First-principles data

ordered Ba3Si0.5Ge0.5O (space group No. 121) by r²SCANh (remark: doubtful: it includes the strain energy of another functional's geometry) -> energy of mixing from Ba3GeO and Ba3SiO in the I4/mcm structure -0.072 meV/atom